DFT results

We ran DFT (PBE) on orthorhombic Os3Ru (Imm2, no. 44) and found that its mean Ru–neighbor distance (12 nearest neighbors) is 2.716 Å.